Simulation summary

formula	space group	case	method	remark	result
trigonal Cd₃SeTe₂	P3m1	-	sX-LDA	-	computed smallest direct gap 0.803 eV
InGa3AlAs2Sb3	Cm	-	PBEsol	-	volume 27 Å³/atom
tetragonal TaAl₂	P4/mmm	-	HSE06	-	density of states within about 0.4 eV of the Fermi level 0.445 states/eV per atom
rhombohedral MgCd₄Se₃Te₂	R3m	-	r2SCAN	without LO-TO splitting	highest zone-center phonon 265 cm-1
MgHg3O4	I4/mmm	-	HSE12	-	computed band gap 0.0 eV
monoclinic Hf₅ZrGa₃N₃	Cm	-	HSE06	-	formation energy -1.2 eV/atom
orthorhombic HfZrB₂	Amm2	-	PBEsol	-	volume 13 Å³/atom
Mg2Ni4AsP3	Amm2	+3.6% shear strain between [100] and [001]	rev-vdW-DF2	-	density of states within about 0.2 eV of the Fermi level 0.437 states/eV per atom
orthorhombic AuPd₃In₂	Amm2	-	r2SCAN	-	resistivity at 300 K 10 μΩ cm
tetragonal BaIr₂Sn₂	I4/mmm	-	vdW-DF-cx	doubtful: it includes the strain energy of another functional's geometry	formation energy -0.4 eV/atom
monoclinic Cd₂MnI₅Cl	Cm	-	r2SCAN+rVV10	-	magnetic moment 0.6 μB/atom
trigonal Mo₃Se₄Te₂	P3̄m1	-	vdW-DF2	-	volume 25 Å³/atom
tetragonal KNi₂Se₂	I4/mmm	at 8 GPa	PBEsol	-	change in volume -11.78 %
orthorhombic Ti₂CdN	Cmcm	on the lattice of Zr2CdN	optB88-vdW	-	computed band gap 0.0 eV
BaPt2As2	I4/mmm	-	PBEsol	-	formation energy -0.8 eV/atom
tetragonal TiAgZnGa	P4mm	-	HSE06	-	volume 16 Å³/atom